DFT results

| crystal | space group | case | method | remark | result | observed |
|---|---|---|---|---|---|---|
| SrY3Zn4 | P4/mmm | - | DFT (r2SCAN) | - | N(E) within ~0.4 eV of E_F 0.702 states/eV per atom | - |
| VO2 | Cmcm | (010) facet, 10.4 Å slab | HSEsol | doubtful: this k-mesh is coarse for a metal | EA 3.21 eV | - |
| CuBa4NaC2O10 | I-42m | neutral oxygen self-interstitial (O(i)), supercell of 36 atoms | DD-PBE0 | - | theoretical largest energy gap near the Fermi level 3.995 eV; theoretical energy separation between the highest filled and lowest empty states 3.995 eV | - |
| Sn3InTi12 | Pmmm | neutral titanium vacancy (V(Ti)) (site 1 of 5), 32-site supercell, all Δμ = 0 relative to the elemental phases | DFT-LDA | doubtful: it includes the strain energy of another functional's geometry | formation enthalpy 2.09 eV | - |
| KF | Pm-3m | bromine-for-fluorine substitution (Br(F)), 1-in-16 replacement | AM05 | - | theoretical largest energy gap near the Fermi level 5.802 eV; theoretical energy separation between the highest filled and lowest empty states 5.802 eV | undoped KF (phase not stated): band gap 10.8 eV (single crystal, direct) |
| MoZrN2 | R-3 | - | r2SCAN+SOC | - | N(E) within ~0.4 eV of E_F 0.304 states/eV per atom | - |
| Mo2W9Si16 | P1 | two solute atoms near each other | DFT (r2SCAN) | - | theoretical energy separation between the highest filled and lowest empty states 0.000 eV | - |
| Hf2Pd | Fd-3m | - | r2SCAN+rVV10 | - | N(E) within ~0.4 eV of E_F 0.889 states/eV per atom | - |